Task: estimate the PBEsol result for ordered NaMg0.5Hg0.5F3 (space group No. 146) (+0.5% uniaxial strain parallel to [1-100]) (remark: without LO-TO splitting).
Answer: highest-frequency Γ mode without LO–TO splitting 446 1/cm

Q: What does PBEsol give for Ca2 O2 Se1 Te1 Zn2 (space group No. 156) (remark: doubtful)?
A: The static k value is 12.9.

Q: What does PBEsol+DMFT give for N3 V1 W2 (space group No. 155)?
A: The maximum long-time d-shell magnetic moment in the paramagnetic phase is 0.242 μ_B, the highest instantaneous on-site magnetic moment of the d electrons is 1.734 μ_B and the quasiparticle mass enhancement is 1.176.

Q: What does r²SCAN give for Ba1 Be1 O4 Si1 (space group No. 8)?
A: The volume per atom is 13.7 Å^3/atom.

Task: estimate the SevenNet-l3i5 (machine-learned potential) result for RbZn2BO3Br2 (space group R32).
Answer: c44 5.56 GPa, Hill-averaged Poisson ratio 0.318, longitudinal wave speed c_L in a polycrystal 3.567 km/s, transverse acoustic velocity v_T in polycrystalline form 1.842 km/s and Debye temperature from elastic constants 211.1 K

Task: estimate the r2SCAN+D3(BJ) result for AuInSn (space group P42/mmc).
Answer: near-Fermi-level density of states (DOS, window half-width ≈ 0.2 eV) 0.318 states/eV per atom

Task: estimate the r²SCAN result for CaCd2Zn2S5 (space group R3m).
Answer: volume per atom 23.9 Å^3/atom

Task: estimate the PBEsol+U result for paramontroseite VO2 (-1% (001) biaxial strain).
Answer: near-Fermi-level density of states (DOS, window half-width ≈ 0.4 eV) 0.130 states/eV per atom, spin polarization P close to the Fermi level 99.93 % and largest local magnetic moment (spin contribution) 1.091 μ_B